Calculations on the recoil ejection of Hf(OH) from the surface of amorphous HfO2 bearing 6.7 surface OH per nm² (T = 0 K, supercell area 1.19 nm², outward normal recoil of the whole Hf(OH) species, with its Hf atom 3.64 Å deeper than the topmost atom and 5 Hf–O bonds to the surface) with DFT (r2SCAN) (remark: a learned potential made the glass) yield a mean Hf-O bond length between it and the substrate before the kick of 2.13 Å, a Hf-O bond length within the group before the kick of 1.99 Å, an O-H bond length within the group before the kick of 0.97 Å, an initial net Bader charge of the group of 1.96 e, a pre-recoil Bader charge QB of the Hf that receives the kick of 2.62 e and a mean partial charge from Bader analysis on the oxygen attached to it before momentum transfer of -1.31 e.